DFT results

Formula & Symmetry & Case & Functional & Remark & Result \\
\hline
gas-phase dissociative ionization e⁻ + Pt(CO)3(NMe3) → Pt(CO)2(NMe3) + CO⁺ + 2 e⁻ & - & - & PBE0-D3(BJ)//ωB97X-D3(BJ) & not checked against measurements & 0 K thermochemical limit for the reaction 14.85 eV \\
α-cristobalite SiO2(101) with 4.9 single silanols per nm² & - & band of the Si-O stretch of OH bonded to Si and Zn (one mode per cell) at the reacting site before the step Zn-O-H* + HfCl4 → Zn-O-HfCl3* + HCl (earlier: ZnMe2 binds at O-H and loses Me as CH4, then H2O replaces the grafted group's Me with OH, releasing CH4), 1.6 nm² cell & r2SCAN+rVV10 & not checked against measurements & IR intensity per cell with the field normal to the surface 31 km/mol \\
α-In2Se3-prototype monolayer AlGaSeTe2 (top to bottom Te-Ga-Se-Al-Te) & - & E(AbCaB) − E(polar, fourfold metal below), AbCaB with sixfold metals and centred middle anion on its own relaxed lattice & r2SCAN+rVV10 & not checked against measurements; the gap closes away from the polar form, so it's sensitive to the k-mesh; the polar form is unstable & relative energy with respect to the polar structure 377.51 meV per 5-atom cell \\
rhombohedral perovskite LAO & - & B-on-La substitution & HSE & a lower state may be missing & maximum stable charge state, q_max 1 e \\
VN & Fm-3m & in tension along [100], other stresses relaxed & r²SCAN & in r2SCAN the structure is unstable, or nearly so, even before it's strained; run without spin, though a magnetic state lies lower at the highest stress & transverse strain perpendicular to the loading direction and to [010] at 1% tensile strain -0.2 %; transverse strain perpendicular to the loading direction and to [010] at 2.5% tensile strain -0.5 %; transverse strain perpendicular to the loading direction and to [010] at 5% tensile strain -0.9 %; transverse strain perpendicular to the loading direction and to [010] at 7.5% tensile strain -1.4 %; transverse strain perpendicular to the loading direction and to [010] at 10% tensile strain -1.8 %; transverse strain perpendicular to the loading direction and to [010] at 12.5% tensile strain -2.1 % \\
SiI3(ads) → SiI2(ads) + I(ads) on Ni-terminated δ-Ni2Si(100) (axes b < a < c), Si-precovered at 13.4 nm⁻² & - & slab cell with a surface area of 1.05 nm² & RPBE//rev-vdW-DF2 & the surface itself rearranges & barrier height from the adsorbed reactant to the transition state 0.67 eV; reverse activation energy relative to the separately adsorbed products 1.16 eV \\
wz-ZnO with a cation-site Co concentration of 16.7% & - & no applied stress, one quasirandom Zn40Co8O48 supercell, single-domain homogeneous reversal by way of the h-BN-type structure & DFT-LDA & not checked against measurements; a structure has almost no gap, so the k-mesh may be too coarse; an electronic state is unsure & energy barrier for polarization reversal 119.8 meV per formula unit; ΔE(reversed − initial), same dopant site occupancy -3.0 meV per formula unit \\
tungstenite (tungsten disulfide) & P63/mmc, #194 & W vacancy adjacent to H at an interstitial site, 2H polytype, at the measured lattice, charge 0, Cs symmetry, local vibrational mode: the 3rd highest of 3, a bend or wag of H across its bond to S & r²SCAN & - & harmonic wavenumber 672 cm-1; harmonic wavenumber with deuterium substituted for the hydrogen atom of the defect 493 cm-1; vibrational frequency in the harmonic approximation with one sulfur-32 atom 1.35 Å from the defect's hydrogen replaced by sulfur-34 672 cm-1 \\
monoclinic HfO2 & P21/c & Al on Hf's site next to Nb on Hf's site, charge -1, spin 1/2, about C1 symmetry, nucleus: Al with 6 O at 1.85 to 2.11 Å, part of the defect, 3.77 Å from the atom with the most spin & PBEsol on HSE06 geometries & the isotropic part lacks core polarization & isotropic ²⁷Al HFCC 3.76 MHz; axial part b of the aluminum-27 hyperfine interaction (A∥ = A_iso + 2b) 0.48 MHz \\
bare Al(111) & - & gain peak (mostly the C-O stretch of CO bonded to Mo; the higher in wavenumber of 2 such) in the infrared difference spectrum (after less before, reacting groups only, field normal to the surface, 20 cm-1 line width) of the step Mo(CO)6 → Mo(CO)5* + CO*, 1.1 nm² cell & r2SCAN+rVV10 & not checked against measurements; the product may have lower forms & ΔI_IR gained per cell (equal-height single line) 870 km/mol \\
cubic RhAl (rhodium aluminide) & Pm-3m, #221 & vacancy-mediated Au diffusion, Al sublattice, paired with V_Al, rich limits at the elemental references or the onset of spontaneous vacancy formation, other compounds not considered & RPBE on r2SCAN geometries & the same calculation in r2SCAN missed its lab check; diffusion in real samples may be far faster & Rh-rich activation energy for diffusion via equilibrium vacancies 2.44 eV; Al-rich activation energy for diffusion via equilibrium vacancies 4.03 eV \\
TiN(001)/a-HfO2/TiN(001) stack & - & N atom (bonded to 6 Ti at 2.06 to 2.13 Å; 3.5 Å from the defect's centre; 2.1 Å into the electrode from the electrode's outer plane) at interstitial H (3.2 Å into the electrode from the electrode's outer plane) in a stack & r²SCAN & one small model of the interface; the stack has a lower, rebuilt form & ground-state atoms-in-molecules (AIM) charge on N -1.84 e \\
amorphous ternary oxide containing gallium and zinc in a mole ratio of 1 to 2 & - & O atom (neighbours Ga at 1.95 Å (which has 3 O), Zn at 1.97 Å (4 O), Zn at 1.99 Å (4 O), Zn at 2.03 Å (3 O); 2.3 Å from the defect) at an O vacancy with one H 2.1 Å away (charge 0; as H on metal; the missing O was bonded to 1 Ga and 3 Zn; the metals nearest to the vacant site are Ga at 1.7 Å, Zn at 2.1 Å, Zn at 2.4 Å, Zn at 2.4 Å and Zn at 3.3 Å) & LAK on r2SCAN geometries & not checked against measurements; a learned potential made the glass; it may ionize in a larger cell; this form is never the stable one in HSE06 & Fermi contact coupling A_iso of ¹⁷O -99.0 MHz; principal ¹⁷O hyperfine coupling constant of smallest magnitude -90.0 MHz; principal value of A(¹⁷O) with the second-largest magnitude -90.0 MHz; principal ¹⁷O HFCC (largest in magnitude) -117 MHz \\
the reaction Rh(CH2CHCH2)(CO)2* → Rh(CH2CHCH)(CO)2* + H* on Si-terminated MnP-type RhSi(011) (axes b < a < c) precovered with 12.6 Si per nm² & - & 1.58 nm² cell & r2SCAN+rVV10//rev-vdW-DF2 & the same calculation in rev-vdW-DF2 missed its lab check on clean surfaces' barriers; an adsorbed state may be short-lived; the surface itself rearranges; the search may have missed a lower arrangement of the layer & barrier height from the adsorbed reactant to the transition state 1.16 eV \\
Zn5 supported on 4H-SiC(0001) with one H bonded to every surface Si atom & - & lowest in energy among the flat-lying isomers & r2SCAN+rVV10 & - & r_min(Zn-Zn) within the cluster 2.63 Å; nearest-neighbour distance to surface H 2.69 Å; Q_Bader of the cluster 0.11 e; Hirshfeld net spin population N↑ − N↓ of the cluster 0.0 Bohr magnetons; cluster–support adhesion energy, E_adh (gas-phase cluster fixed in the adsorbed geometry as reference, positive for binding) 0.84 eV \\
reactant complex of the gas-phase protolysis Ru(CH3)Cp(CO)2 + HCOOH → Ru(HCOO)(CH3)(CO)2 + CpH & - & multiplicity: singlet & r2SCAN-D4//ωB97X-D3(BJ) & not checked against measurements & ΔH(298 K) relative to separated reactants -24.2 kJ/mol \\